Relaxed structures from a DFT study of these cases:
- an O vacancy with added N near the interface of amorphous La2O3 on amorphous SiO2
- an O vacancy near the interface of amorphous La2O3 on amorphous SiO2

They can include metastable forms and reference structures, such as a clean host or a free molecule. Learned potentials proposed many of the starting structures, and made any amorphous part.

A periodic cell (La36NO123Si35, charge +2, net moment 1 μB), relaxed in r2SCAN:
195
Lattice="11 0 0 0 11 0 0 0 26.0342" pbc="T T T"
Si 1.369 3.922 0.031
La 4.919 10.484 0.01
O 5.769 8.122 0.279
O 0.979 8.249 0.278
La 1.352 0.872 0.409
O 7.42 10.895 0.607
La 8.757 3.028 0.748
O 9.98 0.511 0.787
O 2.753 3.384 0.77
La 10.348 6.495 0.817
O 0.143 3.329 0.916
O 3.026 10.414 1.044
La 2.813 7.139 1.329
O 5.994 3.341 1.539
O 8.788 5.036 2.146
La 7.257 9.055 2.443
O 5.378 10.632 2.406
O 0.91 6.18 2.535
O 9.545 8.422 2.579
La 6.439 5.42 2.692
O 1.289 0.907 2.882
O 8.548 2.077 2.866
O 4.101 5.847 2.912
La 10.055 0.082 3.231
La 2.715 3.974 3.186
La 6.288 1.653 3.333
O 2.635 8.347 3.38
La 3.166 10.613 3.406
O 6.356 7.576 4.018
O 3.845 2.261 4.18
La 9.626 3.961 4.154
La 0.198 7.645 4.161
O 7.919 10.295 4.385
O 6.852 4.131 4.471
O 0.991 3.78 4.719
La 3.967 7.232 4.95
O 0.315 9.93 4.927
O 10.199 1.723 4.995
La 1.408 1.623 5.491
O 3.532 5.04 5.593
O 10.019 5.804 5.631
O 6.278 1.502 5.68
O 3.097 10.595 5.946
La 7.327 8.536 6.041
La 5.261 3.53 6.092
O 1.758 7.456 6.14
La 8.418 0.981 6.274
La 1.364 5.178 6.658
O 5.201 8.161 6.921
La 1.29 9.593 6.991
O 1.593 2.775 7.548
O 8.725 3.048 7.513
O 7.325 10.349 7.624
La 8.784 5.554 7.745
La 4.77 10.614 7.718
O 10.49 0.255 7.783
O 8.72 7.876 7.796
O 6.166 4.906 8.022
O 4.981 1.989 8.309
O 10.902 5.066 8.576
O 2.858 5.333 8.789
O 2.59 10.511 8.763
La 10.583 2.509 8.922
La 4.819 6.722 8.928
La 9.181 9.807 9.046
La 7.018 2.912 9.186
La 3.184 3.103 9.198
O 4.873 9.127 9.84
O 8.783 1.32 10.01
O 8.475 4.614 10.044
La 1.005 5.945 10.393
O 0.253 8.375 10.371
O 1.264 3.239 10.65
La 2.471 9.393 10.668
O 3.014 7.129 10.977
O 5.982 6.555 11.058
O 8.463 9.701 11.295
O 6.55 2.699 11.547
O 4.011 3.664 11.604
La 6.308 8.844 11.585
La 7.924 5.258 12.06
La 8.384 1.086 12.183
O 3.081 0.399 12.263
Si 5.347 3.257 12.456
O 10.527 6.203 12.626
La 10.1 8.641 12.586
O 6.121 0.025 12.657
La 1.917 2.749 12.69
La 4.166 6.152 12.728
O 0.034 1.457 12.828
O 1.354 9.357 12.936
O 1.835 5.096 13.08
O 8.819 3.312 13.209
O 5.852 4.583 13.218
O 8.029 7.536 13.271
N 3.454 10.918 13.457
O 4.791 2.167 13.571
Si 5.117 0.587 13.746
Si 0.488 5.649 13.806
O 5.541 7.796 13.801
O 9.637 10.617 13.926
Si 2.041 10.022 14.197
Si 10.685 0.776 14.267
Si 6.998 7.74 14.521
O 10.769 4.446 14.635
Si 9.45 3.451 14.676
O 0.941 6.856 14.849
O 1.124 0.182 14.89
O 5.564 0.255 15.234
O 10.034 1.997 15.177
O 2.637 8.875 15.168
O 7.288 9.181 15.228
O 3.492 6.289 15.378
O 8.279 4.089 15.63
O 7.281 6.57 15.628
Si 2.253 7.368 15.667
Si 6.643 10.38 16.085
O 5.61 4.704 16.199
Si 7.208 5.108 16.328
O 7.799 0.387 16.6
Si 4.203 5.377 16.601
O 3.069 4.283 16.979
O 2.084 7.459 17.264
O 5.764 9.766 17.265
O 0.976 2.788 17.71
O 4.417 6.422 17.819
O 7.601 5.104 17.912
Si 8.271 1.076 17.987
O 9.875 1.27 18.078
O 7.553 2.514 18.211
Si 2.378 3.438 18.185
Si 3.26 7.415 18.404
O 3.444 2.292 18.578
Si 10.741 2.482 18.727
O 3.856 8.855 18.739
Si 5.216 9.704 18.767
O 9.758 3.774 18.854
Si 8.136 3.892 18.86
O 7.813 0.125 19.184
O 4.864 0.177 19.338
O 1.94 4.361 19.451
O 6.398 8.992 19.638
O 2.655 6.827 19.745
Si 3.785 1.278 19.795
O 0.324 2.105 20.195
Si 7.641 9.892 20.177
O 2.438 0.528 20.276
O 7.633 4.055 20.392
O 9.07 9.161 20.352
Si 2.458 5.444 20.532
O 4.404 2.189 20.991
O 3.871 4.851 21.047
Si 1.104 0.988 21.084
O 0.376 8.163 21.218
O 0.083 10.761 21.22
Si 10.312 9.365 21.394
O 7.098 10.496 21.571
Si 4.4 3.559 21.843
O 1.492 5.857 21.774
Si 7.449 3.834 21.978
Si 1.392 7.427 22.244
O 2.931 8.009 22.196
O 5.873 3.89 22.38
O 1.632 1.577 22.498
O 7.973 2.371 22.483
O 8.148 5.024 22.808
O 9.64 9.364 22.852
O 4.815 9.691 22.943
Si 6.353 10.19 22.937
O 3.488 3.371 23.175
Si 3.94 8.382 23.384
O 6.309 0.604 23.745
Si 2.448 2.216 23.742
O 0.896 7.754 23.745
O 4.986 7.236 23.82
O 7.193 9.09 23.776
Si 7.549 1.689 23.901
Si 8.763 8.721 24.009
O 8.965 7.14 24.12
Si 8.308 5.657 24.286
O 8.793 0.855 24.542
O 1.341 2.997 24.663
O 3.102 8.743 24.749
O 0.982 10.372 24.683
O 3.364 1.352 24.762
O 7.05 2.784 24.948
Si 1.387 8.864 24.884
O 6.863 5.898 25.039
O 9.256 4.877 25.287
Si 5.559 6.857 25.313
O 9.178 9.332 25.449
La 4.882 3.567 25.611
O 1.378 5.502 25.896
Si 8.842 10.879 25.881
O 4.535 5.837 26.032

A periodic cell (La36NO123Si35, net moment 1 μB), relaxed in r2SCAN:
195
Lattice="11 0 0 0 11 0 0 0 26.0342" pbc="T T T"
O 4.54 5.799 0.016
La 4.878 10.464 0.043
Si 1.353 3.877 0.08
O 5.718 8.118 0.259
O 0.901 8.178 0.304
La 1.302 0.834 0.481
O 7.376 10.834 0.55
O 9.938 0.423 0.834
La 8.676 2.986 0.767
O 0.094 3.257 0.893
O 2.714 3.34 0.859
La 10.295 6.44 0.918
O 2.994 10.419 1.1
La 2.763 7.058 1.399
O 6.069 3.287 1.537
O 8.742 4.988 2.187
O 5.364 10.582 2.435
La 7.204 9.011 2.48
O 0.845 6.106 2.623
O 9.511 8.359 2.653
O 8.553 2.03 2.845
La 6.41 5.34 2.791
O 4.053 5.763 2.933
O 1.216 0.82 2.953
La 9.991 0.016 3.301
La 2.682 3.852 3.333
La 6.292 1.575 3.432
O 2.601 8.306 3.43
La 3.138 10.63 3.484
O 6.338 7.507 4.023
O 3.942 2.145 4.066
La 9.595 3.916 4.216
La 0.165 7.576 4.292
O 7.838 10.303 4.376
O 6.888 4.014 4.527
O 0.963 3.626 4.884
O 10.058 1.662 5.033
La 3.944 7.196 4.99
O 0.183 9.838 5.147
O 3.54 4.951 5.602
O 9.978 5.785 5.641
O 6.178 1.414 5.787
La 1.163 1.483 5.793
O 3.016 10.492 5.984
La 7.363 8.5 6.093
La 5.285 3.516 6.239
O 1.767 7.395 6.258
La 8.351 1.01 6.421
La 1.427 5.047 6.815
O 5.211 8.145 6.85
La 1.284 9.508 7.146
O 8.671 3.075 7.575
O 7.294 10.299 7.626
O 1.46 2.707 7.72
La 4.821 10.581 7.677
O 10.504 0.357 7.787
La 8.789 5.585 7.828
O 8.785 7.916 7.847
O 6.272 4.977 7.968
O 4.97 2.052 8.323
O 10.903 5.089 8.653
O 2.882 5.146 8.831
O 2.669 10.899 8.803
La 4.749 6.61 8.958
La 9.225 9.903 9.14
La 10.417 2.596 9.167
La 6.958 2.955 9.326
La 3.025 2.436 9.438
O 4.843 9.067 9.687
O 8.608 1.329 10.06
O 8.512 4.57 10.131
O 0.268 8.87 10.289
La 1.237 5.723 10.443
La 2.554 9.586 10.701
O 1.153 3.317 10.777
O 3.039 7.197 10.932
O 5.989 6.445 11.02
O 8.439 9.711 11.332
La 6.345 8.732 11.484
O 3.185 0.928 11.637
O 6.443 2.785 11.634
O 3.96 3.889 11.557
La 7.913 5.226 12.159
N 5.592 10.891 12.262
La 7.989 0.964 12.459
Si 5.203 3.369 12.48
La 10.209 8.73 12.527
La 4.16 6.252 12.75
O 10.55 6.26 12.663
Si 4.248 0.692 12.88
O 0.179 1.376 12.95
La 1.899 2.79 12.852
O 1.515 9.439 12.965
O 1.874 5.194 13.076
O 8.814 3.233 13.201
O 8.113 7.576 13.232
O 5.767 4.625 13.318
O 4.498 2.23 13.454
Si 0.502 5.654 13.814
O 5.647 7.806 13.778
O 9.589 10.587 13.9
O 3.398 10.988 14.084
Si 10.677 0.686 14.324
Si 2.093 10.055 14.334
O 6.784 0.501 14.48
O 10.851 4.321 14.516
Si 7.102 7.763 14.505
Si 9.491 3.369 14.645
O 0.922 6.739 14.985
O 0.965 10.984 15.084
O 10.016 1.929 15.211
O 2.572 8.792 15.252
O 3.55 6.281 15.362
O 7.402 9.073 15.4
O 7.373 6.505 15.525
O 8.393 4.082 15.625
Si 2.259 7.294 15.726
Si 6.949 10.597 15.775
O 5.712 4.65 16.169
Si 7.298 5.091 16.284
Si 4.307 5.344 16.528
O 5.594 10.443 16.715
O 8.058 0.224 16.825
O 3.163 4.248 16.871
O 2.177 7.304 17.342
O 1.018 2.916 17.735
O 4.569 6.352 17.768
O 7.689 5.157 17.876
Si 8.4 1.125 18.096
O 7.689 2.588 18.111
Si 2.431 3.574 18.147
O 10.006 1.326 18.236
Si 5.296 9.976 18.222
Si 3.484 7.437 18.321
O 4.079 8.916 18.272
O 3.438 2.437 18.672
Si 10.836 2.589 18.801
Si 8.21 3.95 18.831
O 9.833 3.862 18.925
O 6.628 9.28 18.883
O 4.846 0.246 19.139
O 2.035 4.68 19.273
O 7.899 0.466 19.49
Si 3.807 1.3 19.755
O 3.092 7.005 19.812
Si 7.612 9.965 19.974
O 9.06 9.258 20.221
O 2.47 0.527 20.253
O 0.496 2.264 20.258
O 7.658 4.078 20.354
Si 2.612 5.604 20.465
O 4.458 2.115 21.008
Si 1.163 1.029 21.086
O 3.863 4.775 21.054
O 0.366 8.281 21.167
O 0.049 10.87 21.163
Si 10.271 9.465 21.299
O 6.745 10.009 21.338
O 1.564 6.017 21.642
Si 4.435 3.499 21.843
Si 7.492 3.849 21.942
Si 1.374 7.545 22.202
O 2.888 8.177 22.23
O 5.916 3.864 22.329
O 1.701 1.509 22.538
O 8.083 2.42 22.47
O 9.568 9.419 22.748
O 8.158 5.052 22.781
Si 6.316 10.085 22.861
O 3.555 3.305 23.198
O 4.765 9.729 23.176
O 6.445 0.571 23.475
Si 3.874 8.398 23.472
O 0.841 7.776 23.711
O 7.186 9.034 23.727
Si 7.589 1.681 23.84
Si 2.497 2.175 23.784
O 4.894 7.202 23.823
Si 8.767 8.716 23.937
O 9.007 7.14 24.05
Si 8.308 5.682 24.265
O 8.815 0.888 24.572
O 1.395 2.981 24.685
O 0.953 10.34 24.74
O 3.398 1.32 24.823
O 3.027 8.669 24.844
O 6.971 2.708 24.895
Si 1.32 8.819 24.929
O 6.855 5.953 24.982
O 9.2 4.883 25.302
Si 5.522 6.842 25.307
O 9.183 9.332 25.371
La 4.858 3.517 25.698
Si 8.82 10.849 25.871
O 1.35 5.458 25.96

A periodic cell (La36NO123Si35, charge -1), relaxed in r2SCAN:
195
Lattice="11 0 0 0 11 0 0 0 26.0342" pbc="T T T"
O 4.549 5.789 0.016
Si 1.346 3.882 0.083
La 4.864 10.462 0.067
O 5.707 8.116 0.257
O 0.888 8.177 0.315
La 1.288 0.843 0.496
O 7.366 10.832 0.545
O 9.927 0.424 0.837
La 8.668 2.991 0.781
O 0.085 3.261 0.888
O 2.701 3.339 0.865
La 10.28 6.438 0.948
O 2.974 10.428 1.101
La 2.754 7.038 1.409
O 6.074 3.272 1.528
O 8.731 4.974 2.196
O 5.344 10.567 2.43
La 7.192 8.995 2.48
O 0.842 6.092 2.627
O 9.491 8.313 2.628
O 8.544 2.025 2.842
La 6.389 5.335 2.788
O 1.195 0.818 2.943
O 4.028 5.73 2.927
La 9.973 0.008 3.314
La 6.284 1.559 3.434
La 2.64 3.827 3.362
O 2.6 8.296 3.42
La 3.112 10.629 3.501
O 3.934 2.121 4.038
O 6.316 7.488 3.996
La 9.54 3.896 4.265
La 0.142 7.555 4.306
O 7.818 10.291 4.353
O 6.873 4.023 4.518
O 0.918 3.597 4.91
O 10.017 1.63 5.038
La 3.917 7.174 4.992
O 0.151 9.805 5.132
O 3.499 4.919 5.588
O 9.945 5.791 5.636
O 6.196 1.437 5.759
La 1.108 1.454 5.858
O 2.97 10.471 5.974
La 7.343 8.489 6.091
La 5.267 3.513 6.242
O 1.74 7.374 6.244
La 8.335 1.002 6.462
La 1.392 5.033 6.834
O 5.192 8.125 6.796
La 1.236 9.478 7.166
O 8.67 3.096 7.526
O 7.238 10.277 7.612
O 10.505 0.321 7.74
O 1.391 2.707 7.748
La 4.769 10.535 7.686
La 8.749 5.579 7.843
O 8.757 7.914 7.841
O 6.255 4.955 7.95
O 4.926 2.041 8.283
O 10.872 5.11 8.665
O 2.847 5.133 8.819
O 2.612 10.892 8.767
La 4.711 6.587 8.976
La 10.371 2.63 9.216
La 9.191 9.914 9.15
La 6.925 2.901 9.309
La 2.992 2.423 9.443
O 4.724 8.982 9.574
O 8.566 1.299 9.945
O 8.501 4.519 10.108
O 0.239 8.893 10.23
La 1.215 5.708 10.469
La 2.518 9.587 10.677
O 1.127 3.323 10.779
O 2.995 7.187 10.943
O 5.936 6.421 11.023
O 8.395 9.703 11.326
O 3.925 3.894 11.527
La 6.259 8.805 11.46
O 3.079 0.954 11.572
O 6.445 2.874 11.607
La 7.842 5.208 12.131
N 5.604 10.892 12.079
La 7.807 0.918 12.526
Si 5.165 3.372 12.453
La 10.156 8.725 12.514
O 10.565 6.266 12.645
Si 4.279 0.632 12.7
La 4.136 6.259 12.752
O 0.117 1.408 12.888
La 1.904 2.741 12.855
O 1.454 9.406 12.933
O 1.866 5.162 13.102
O 8.753 3.248 13.197
O 8.096 7.553 13.25
O 5.697 4.612 13.339
O 4.497 2.168 13.357
Si 0.489 5.646 13.813
O 5.62 7.799 13.787
O 9.59 10.573 13.893
O 3.422 10.911 13.925
Si 10.655 0.709 14.268
Si 2.087 10.063 14.257
O 10.802 4.338 14.518
Si 7.076 7.783 14.503
Si 9.448 3.375 14.628
O 6.934 0.697 14.667
O 1.001 0.059 14.992
O 0.907 6.735 14.989
O 10.001 1.938 15.187
O 2.528 8.82 15.23
O 3.534 6.312 15.368
O 7.373 9.129 15.352
O 8.368 4.103 15.627
O 7.341 6.553 15.574
Si 2.235 7.322 15.715
Si 7.009 10.649 15.834
O 5.694 4.671 16.176
Si 7.28 5.114 16.286
Si 4.291 5.372 16.523
O 5.627 10.492 16.747
O 3.148 4.271 16.869
O 8.129 0.112 16.963
O 2.166 7.348 17.336
O 1.014 2.936 17.762
O 4.549 6.371 17.773
O 7.668 5.146 17.886
O 7.712 2.563 18.123
Si 2.433 3.594 18.148
Si 8.431 1.103 18.169
Si 5.305 10.003 18.235
O 10.033 1.325 18.316
Si 3.473 7.469 18.312
O 4.087 8.941 18.269
O 3.442 2.45 18.661
Si 10.843 2.615 18.84
Si 8.201 3.942 18.832
O 9.827 3.879 18.945
O 6.63 9.302 18.907
O 4.846 0.261 19.168
O 2.051 4.697 19.283
O 7.906 0.491 19.582
Si 3.801 1.323 19.756
O 3.078 7.04 19.807
Si 7.608 9.973 20.008
O 9.057 9.262 20.239
O 2.461 0.552 20.251
O 0.509 2.31 20.3
O 7.642 4.067 20.356
Si 2.618 5.636 20.467
O 4.44 2.151 21.006
Si 1.162 1.049 21.099
O 3.874 4.82 21.069
O 0.368 8.307 21.179
O 0.041 10.895 21.163
Si 10.268 9.487 21.311
O 6.729 9.979 21.363
O 1.561 6.038 21.64
Si 4.427 3.529 21.85
Si 7.487 3.849 21.946
Si 1.37 7.562 22.212
O 2.885 8.191 22.242
O 5.912 3.871 22.34
O 8.081 2.421 22.473
O 1.709 1.501 22.555
O 8.159 5.053 22.777
O 9.565 9.445 22.76
Si 6.307 10.085 22.886
O 3.539 3.327 23.196
O 4.758 9.733 23.206
O 6.436 0.581 23.472
Si 3.867 8.4 23.491
O 0.835 7.781 23.72
Si 7.585 1.684 23.845
Si 2.498 2.187 23.793
O 4.885 7.199 23.824
O 7.185 9.044 23.752
Si 8.768 8.724 23.944
O 9.008 7.148 24.019
Si 8.314 5.691 24.259
O 8.807 0.88 24.569
O 1.389 2.988 24.686
O 0.952 10.341 24.746
O 3.407 1.338 24.826
O 6.97 2.714 24.894
O 3.018 8.66 24.86
Si 1.312 8.819 24.945
O 6.864 5.973 24.975
O 9.201 4.895 25.299
Si 5.521 6.84 25.308
O 9.185 9.33 25.38
La 4.849 3.502 25.716
Si 8.811 10.848 25.876
O 1.347 5.462 25.957

A periodic cell (La36NO123Si35, charge +1), relaxed in r2SCAN:
195
Lattice="11 0 0 0 11 0 0 0 26.0342" pbc="T T T"
O 4.494 5.823 0.002
La 4.882 10.48 0.002
Si 1.339 3.878 0.065
O 5.687 8.133 0.249
O 0.877 8.197 0.276
La 1.304 0.825 0.45
O 7.369 10.843 0.532
O 9.926 0.447 0.813
La 8.681 2.994 0.761
O 2.708 3.336 0.829
O 0.086 3.27 0.899
La 10.301 6.444 0.89
O 3 10.374 1.071
La 2.762 7.142 1.365
O 6.003 3.344 1.541
O 8.758 4.994 2.178
O 5.363 10.647 2.421
La 7.214 9.071 2.484
O 0.865 6.148 2.597
O 9.508 8.388 2.649
La 6.416 5.421 2.74
O 1.227 0.808 2.908
O 8.519 2.042 2.866
O 4.069 5.859 2.919
La 10.011 0.039 3.278
La 2.711 3.972 3.265
La 6.255 1.67 3.4
O 2.583 8.339 3.425
La 3.159 10.615 3.438
O 6.327 7.574 4.029
O 3.78 2.183 4.181
La 9.618 3.945 4.195
La 0.175 7.603 4.27
O 7.877 10.288 4.412
O 6.81 4.104 4.482
O 0.993 3.74 4.798
O 10.159 1.705 5.008
La 3.947 7.256 4.997
O 0.228 9.882 5.095
La 1.355 1.579 5.569
O 3.551 5.034 5.593
O 9.981 5.789 5.647
O 6.265 1.522 5.714
O 3.084 10.479 5.988
La 7.374 8.487 6.082
La 5.279 3.565 6.221
La 8.4 0.984 6.339
O 1.748 7.436 6.258
La 1.454 5.089 6.788
O 5.224 8.136 6.924
La 1.279 9.595 7.099
O 1.574 2.69 7.603
O 8.71 3.042 7.579
O 7.3 10.315 7.6
La 4.84 10.548 7.711
O 10.477 0.301 7.823
La 8.827 5.574 7.828
O 8.797 7.9 7.835
O 6.288 4.984 7.987
O 5.035 2.026 8.288
O 10.941 5.015 8.655
O 2.928 5.146 8.84
O 2.673 10.937 8.856
La 10.518 2.484 9.025
La 4.807 6.646 8.986
La 9.182 9.851 9.144
La 7.007 2.958 9.287
La 3.089 2.399 9.362
O 4.853 9.128 9.783
O 8.702 1.342 10.102
O 8.446 4.638 10.123
La 1.284 5.615 10.439
O 0.183 8.902 10.385
O 1.223 3.17 10.745
La 2.512 9.563 10.723
O 3.028 7.18 10.986
O 6.008 6.594 11.085
O 8.355 9.724 11.347
O 3.966 3.8 11.547
O 6.377 2.553 11.578
La 6.241 8.87 11.644
O 3.613 0.582 11.744
La 7.952 5.325 12.139
La 8.168 1.036 12.344
Si 5.233 3.282 12.441
La 10.199 8.735 12.546
O 10.542 6.24 12.632
La 1.959 2.704 12.833
La 4.175 6.179 12.753
O 0.187 1.362 13.016
O 1.51 9.526 13.004
O 1.84 5.089 13.072
Si 4.375 0.643 13.176
O 8.796 3.278 13.194
O 5.854 4.565 13.193
N 5.926 10.894 13.218
O 8.087 7.613 13.257
O 4.509 2.258 13.536
Si 0.479 5.623 13.794
O 5.606 7.726 13.85
O 9.515 10.623 13.904
O 3.283 0.133 14.287
Si 10.624 0.686 14.381
Si 2.033 10.092 14.417
O 6.57 0.463 14.464
Si 7.076 7.729 14.53
O 10.788 4.358 14.565
Si 9.445 3.395 14.657
O 0.913 6.762 14.908
O 9.946 1.944 15.219
O 0.847 10.931 15.181
O 3.505 6.268 15.344
O 2.555 8.803 15.272
O 7.354 9.077 15.39
O 8.322 4.053 15.642
O 7.397 6.507 15.559
Si 2.225 7.293 15.704
Si 6.826 10.528 15.816
O 5.666 4.678 16.133
Si 7.256 5.087 16.3
Si 4.255 5.345 16.527
O 7.907 0.343 16.71
O 5.487 10.371 16.727
O 3.123 4.241 16.875
O 2.112 7.276 17.317
O 0.961 2.905 17.703
O 4.513 6.359 17.76
O 7.625 5.162 17.891
Si 8.311 1.154 18.046
O 7.592 2.603 18.131
Si 2.375 3.55 18.137
O 9.918 1.335 18.151
Si 3.4 7.414 18.32
O 3.978 8.902 18.309
Si 5.208 9.936 18.262
O 3.38 2.403 18.646
Si 10.77 2.572 18.758
Si 8.149 3.957 18.846
O 9.77 3.846 18.907
O 6.557 9.238 18.884
O 4.801 0.233 19.144
O 1.974 4.632 19.283
O 7.84 0.414 19.398
Si 3.755 1.292 19.752
O 2.998 6.973 19.799
Si 7.571 9.934 19.95
O 0.422 2.219 20.209
O 9.019 9.235 20.195
O 2.425 0.513 20.252
O 7.609 4.093 20.368
Si 2.549 5.57 20.466
O 4.416 2.117 20.989
O 3.827 4.772 21.038
Si 1.105 1.013 21.066
O 0.33 8.255 21.143
O 0.003 10.844 21.143
Si 10.232 9.436 21.277
O 6.729 10.032 21.324
O 1.513 5.986 21.65
Si 4.39 3.497 21.833
Si 7.443 3.855 21.954
Si 1.337 7.526 22.185
O 2.858 8.147 22.208
O 5.866 3.855 22.344
O 1.636 1.522 22.512
O 8.04 2.424 22.467
O 9.529 9.392 22.724
O 8.104 5.058 22.792
Si 6.287 10.09 22.846
O 4.735 9.724 23.137
O 3.5 3.305 23.18
Si 3.849 8.39 23.443
O 6.408 0.572 23.478
O 0.802 7.778 23.691
O 7.156 9.045 23.721
Si 7.559 1.68 23.838
Si 2.447 2.169 23.761
O 4.884 7.208 23.806
Si 8.736 8.715 23.93
O 8.964 7.14 24.067
Si 8.271 5.681 24.275
O 8.798 0.889 24.547
O 1.354 2.971 24.679
O 0.932 10.349 24.707
O 3.356 1.307 24.789
O 2.999 8.665 24.811
O 6.952 2.699 24.909
Si 1.293 8.826 24.893
O 6.821 5.943 25.008
O 9.175 4.878 25.299
Si 5.492 6.856 25.299
O 9.172 9.342 25.353
La 4.837 3.551 25.655
O 1.343 5.46 25.947
Si 8.811 10.859 25.85

A periodic cell (La36NO123Si35, charge +3), relaxed in r2SCAN:
195
Lattice="11 0 0 0 11 0 0 0 26.0342" pbc="T T T"
Si 1.384 3.873 0.043
O 4.566 5.815 0.078
O 5.729 8.134 0.28
O 0.894 8.175 0.29
La 1.345 0.818 0.43
O 7.408 10.87 0.559
La 8.708 2.983 0.739
O 9.957 0.502 0.798
O 2.744 3.312 0.806
La 10.393 6.333 0.775
O 0.109 3.389 0.927
O 3.025 10.346 1.063
La 2.823 7.182 1.327
O 6.025 3.336 1.542
O 8.779 5.025 2.149
La 7.241 9.08 2.45
O 5.386 10.66 2.416
O 0.94 6.138 2.543
La 6.434 5.42 2.696
O 9.534 8.54 2.689
O 1.289 0.886 2.901
O 8.54 2.071 2.887
O 4.1 5.864 2.945
La 2.706 4.014 3.192
La 10.042 0.07 3.255
La 6.279 1.669 3.359
O 2.624 8.344 3.398
La 3.181 10.602 3.413
O 6.371 7.581 4.034
La 0.217 7.654 4.139
O 3.808 2.267 4.215
La 9.643 3.967 4.151
O 7.89 10.325 4.429
O 6.825 4.112 4.491
O 1 3.805 4.739
O 0.321 9.931 4.944
O 10.202 1.745 5.041
La 3.98 7.232 4.974
La 1.444 1.634 5.477
O 6.233 1.478 5.725
O 3.547 5.052 5.656
O 9.989 5.769 5.698
La 7.38 8.515 6.049
O 3.102 10.6 5.97
La 5.277 3.542 6.143
O 1.742 7.449 6.134
La 8.406 0.997 6.295
La 1.357 5.191 6.693
O 5.258 8.134 6.933
La 1.292 9.579 7.009
O 1.639 2.772 7.559
O 8.674 3.015 7.626
O 7.361 10.355 7.652
La 4.805 10.603 7.713
O 10.485 0.22 7.831
La 8.789 5.525 7.824
O 8.703 7.852 7.89
O 6.143 4.855 8.128
O 5.017 1.952 8.381
O 10.909 5.055 8.663
O 2.868 5.405 8.847
O 2.643 10.333 8.778
La 10.637 2.481 8.922
La 4.898 6.743 8.969
La 9.147 9.823 9.104
La 3.238 3.148 9.205
La 7.027 2.859 9.323
O 5.018 9.099 9.841
O 8.89 1.332 10.097
O 8.407 4.578 10.162
La 1.091 5.951 10.457
O 0.373 8.357 10.585
O 1.333 3.143 10.667
La 2.621 9.371 10.765
O 6.112 6.667 11.149
O 3.148 7.112 11.107
O 8.525 9.761 11.414
O 4.135 3.643 11.57
O 3.645 0.578 11.703
O 6.426 2.163 11.745
La 6.347 8.877 11.652
La 8.079 5.393 12.154
La 8.6 1.146 12.278
N 4.553 10.956 12.336
Si 5.39 3.145 12.489
La 2.003 2.704 12.719
O 10.575 6.203 12.664
La 10.273 8.717 12.69
La 4.299 6.11 12.799
O 0.158 1.431 13.091
O 6.044 4.475 13.102
O 1.882 5.057 13.073
O 1.619 9.745 13.065
O 8.902 3.357 13.224
O 8.155 7.658 13.345
O 4.601 2.301 13.72
Si 0.54 5.605 13.823
O 5.647 7.843 13.848
Si 4.744 0.714 13.978
O 9.585 10.651 14.005
Si 10.662 0.745 14.496
Si 2.079 10.159 14.546
O 3.373 0.188 14.607
O 6.167 0.274 14.575
Si 7.101 7.778 14.584
Si 9.484 3.461 14.723
O 10.837 4.405 14.667
O 0.965 6.819 14.856
O 0.906 0.028 15.284
O 9.944 1.998 15.291
O 2.571 8.827 15.325
O 3.529 6.276 15.362
O 7.383 9.127 15.445
O 8.315 4.107 15.649
O 7.342 6.544 15.604
Si 2.253 7.301 15.724
Si 6.749 10.506 15.944
O 5.651 4.683 16.132
Si 7.236 5.112 16.336
Si 4.241 5.336 16.569
O 7.838 0.415 16.695
O 3.109 4.23 16.9
O 5.449 10.297 16.869
O 2.099 7.257 17.325
O 0.953 2.872 17.721
O 4.489 6.347 17.804
O 7.602 5.171 17.919
Si 8.28 1.165 18.067
O 9.886 1.336 18.152
O 7.56 2.61 18.168
Si 2.372 3.508 18.161
Si 3.358 7.381 18.372
O 3.928 8.87 18.42
Si 5.177 9.874 18.413
O 3.396 2.357 18.634
Si 10.749 2.563 18.773
O 9.753 3.844 18.91
Si 8.132 3.964 18.874
O 6.53 9.163 18.993
O 4.8 0.196 19.258
O 1.97 4.56 19.33
O 7.814 0.362 19.376
Si 3.738 1.28 19.791
O 2.915 6.929 19.827
Si 7.585 9.901 19.994
O 0.38 2.203 20.228
O 9.035 9.21 20.219
O 2.396 0.511 20.26
O 7.584 4.099 20.388
Si 2.512 5.523 20.509
O 4.381 2.127 21.021
Si 1.079 1.003 21.081
O 3.824 4.782 21.079
O 0.355 8.238 21.167
O 10.99 10.828 21.175
Si 10.246 9.408 21.303
O 6.781 10.054 21.382
O 1.479 5.937 21.695
Si 4.377 3.502 21.866
Si 7.426 3.853 21.971
Si 1.343 7.487 22.211
O 2.88 8.075 22.241
O 5.854 3.846 22.389
O 1.63 1.516 22.519
O 8.02 2.417 22.471
O 9.543 9.35 22.75
O 8.091 5.07 22.791
Si 6.307 10.067 22.89
O 3.486 3.309 23.216
O 4.755 9.68 23.164
O 6.404 0.547 23.541
Si 3.872 8.34 23.467
O 0.807 7.756 23.716
Si 7.565 1.667 23.845
Si 2.447 2.147 23.763
O 7.174 9.021 23.769
O 4.913 7.17 23.853
Si 8.758 8.699 23.971
O 8.994 7.123 24.143
Si 8.29 5.66 24.277
O 8.816 0.885 24.539
O 1.34 2.916 24.7
O 0.957 10.33 24.723
O 3.366 1.281 24.784
O 3.016 8.629 24.834
O 6.976 2.69 24.926
Si 1.31 8.806 24.903
O 6.862 5.915 25.055
O 9.213 4.814 25.251
Si 5.543 6.845 25.338
O 9.199 9.35 25.384
La 4.872 3.556 25.619
O 1.444 5.451 25.873
Si 8.843 10.874 25.853
La 4.907 10.485 26.009
